Si27PC4 (P1), close pair by MACE-MPA-0 (machine-learned potential) -> binding energy Eb of the defect pair (negative for attraction) 0.335 eV
Hg2Zn6SeS7 (Cm), close pair by TM (remark: doubtful: it includes the strain energy of another functional's geometry) -> binding energy Eb of the defect pair (negative for attraction) 0.079 eV
Y7PbN8 (P4/mmm), far pair by DFT-r2SCAN (remark: doubtful) -> binding energy Eb of the defect pair (negative for attraction) -0.283 eV
Ta5MoMn2Ga4C4 (Cm), far pair by DFT-PBEsol (remark: doubtful: the reference from which the result counts may be unsound) -> binding energy Eb of the defect pair (negative for attraction) -0.095 eV
La6Cu3Zn10In2Ga9 (P2), far pair by DFT-HSE06 (remark: doubtful: it includes the strain energy of another functional's geometry) -> binding energy Eb of the defect pair (negative for attraction) 0.219 eV
Ba6Ni2SiO7 (P1), middle pair by DFT-PBEsol (remark: doubtful: the reference from which the result counts may be unsound) -> binding energy Eb of the defect pair (negative for attraction) -1.685 eV
Ga13Si2Al5B5As25 (P1), close pair by DFT-r2SCAN (remark: doubtful: it includes the strain energy of another functional's geometry) -> binding energy Eb of the defect pair (negative for attraction) 0.272 eV
Mo4MgAl19 (P1), middle pair by EAM (force field) -> binding energy Eb of the defect pair (negative for attraction) 0.025 eV
ZnTa2SO5 (Amm2), close pair by DFT-PBEsol -> binding energy Eb of the defect pair (negative for attraction) -0.769 eV
Cd6Zn2S2AsSe5 (P3m1), far pair by SevenNet-0+D3(BJ) (machine-learned potential) -> binding energy Eb of the defect pair (negative for attraction) 0.152 eV
CdCu5As2S6Se2 (P1), close pair by DFT-r2SCAN (remark: doubtful: the reference from which the result counts may be unsound) -> binding energy Eb of the defect pair (negative for attraction) 0.011 eV
Be8PO7 (Cm), far pair by PBEsol+SOC (remark: doubtful: it includes the strain energy of another functional's geometry) -> binding energy Eb of the defect pair (negative for attraction) -1.589 eV
Si6Ge5S (Pm), middle pair by DFT-r2SCAN -> binding energy Eb of the defect pair (negative for attraction) -0.124 eV
In5SnSe6 (Cm), far pair by rMS-RPBEl (remark: doubtful: it includes the strain energy of another functional's geometry) -> binding energy Eb of the defect pair (negative for attraction) 0.720 eV
Ag4Te11SI4 (P1), middle pair by SOGGA (remark: doubtful: it includes the strain energy of another functional's geometry) -> binding energy Eb of the defect pair (negative for attraction) -0.039 eV
Tl5HgNb2S8 (I-4m2), far pair by DFT-PBEsol -> binding energy Eb of the defect pair (negative for attraction) -0.741 eV
Y7AuO12 (P1), close pair by PET-OMat-S (machine-learned potential) -> binding energy Eb of the defect pair (negative for attraction) -1.524 eV
Y8SbB18 (C2/m), close pair by DFT-PBEsol (remark: doubtful) -> binding energy Eb of the defect pair (negative for attraction) 0.097 eV
Sc6Te5BrS6 (Imm2), middle pair by DFT-r2SCAN (remark: doubtful) -> binding energy Eb of the defect pair (negative for attraction) 0.019 eV
Hf4Zn5GaAl6 (Cm), far pair by SOGGA (remark: doubtful: it includes the strain energy of another functional's geometry) -> binding energy Eb of the defect pair (negative for attraction) 0.025 eV
Bi6S11I (Cm), far pair by HSE06+D3(BJ) (remark: doubtful: it includes the strain energy of another functional's geometry) -> binding energy Eb of the defect pair (negative for attraction) -0.557 eV
Ti4Ag2Al9Fe (Cm), far pair by DFT-r2SCAN (remark: doubtful) -> binding energy Eb of the defect pair (negative for attraction) 0.400 eV
Hf9Zr3N5F (P-1), close pair by optB88-vdW (remark: doubtful: it includes the strain energy of another functional's geometry) -> binding energy Eb of the defect pair (negative for attraction) -0.099 eV
Ca3Ta3WN7Cl (R3m), far pair by DFT (LDA) (remark: doubtful: it includes the strain energy of another functional's geometry) -> binding energy Eb of the defect pair (negative for attraction) 0.061 eV
Mg4Ag4Zn7Ga (C2), far pair by HISS (remark: doubtful: it includes the strain energy of another functional's geometry) -> binding energy Eb of the defect pair (negative for attraction) 0.046 eV
In8MgSe7 (Cm), middle pair by DFT-HSE06 (remark: doubtful: it includes the strain energy of another functional's geometry) -> binding energy Eb of the defect pair (negative for attraction) -0.727 eV
Ti4MoRh11 (Amm2), close pair by HSE12s (remark: doubtful: it includes the strain energy of another functional's geometry) -> binding energy Eb of the defect pair (negative for attraction) 0.103 eV
Sr3Ag3Zn7Ga (P1), close pair by r²SCAN+SOC (remark: doubtful: it includes the strain energy of another functional's geometry) -> binding energy Eb of the defect pair (negative for attraction) 0.036 eV
Rb2I2Cl11F (Cm), far pair by PBE0 (remark: doubtful: it includes the strain energy of another functional's geometry) -> binding energy Eb of the defect pair (negative for attraction) -0.090 eV
Fe8Al7Pt (Cmmm), middle pair by DFT-r2SCAN (remark: doubtful: it includes the strain energy of another functional's geometry) -> binding energy Eb of the defect pair (negative for attraction) -1.696 eV
Sc7WSi16 (C2), middle pair by MACE-MPA-0 (machine-learned potential) -> binding energy Eb of the defect pair (negative for attraction) 0.036 eV
Nb5AsTe2 (Pm), far pair by PET-MAD-S 1.6 (machine-learned potential) -> binding energy Eb of the defect pair (negative for attraction) -0.765 eV